{"formula": "monoclinic TiTa2Ge3Si3", "sg": "C2", "case": "substitutional Hf on the Ta site, doped with 25% hafnium", "xc": "DFT-PBEsol", "N(E) within ~0.4 eV of E_F [states/eV per atom]": 0.289}
{"formula": "W3MoCr2", "sg": "P4/mmm", "case": "(101) surface, 11.6 Å film", "xc": "DFT (LDA)", "remark": "doubtful: it includes the strain energy of another functional's geometry", "surface energy [J/m^2]": 3.82}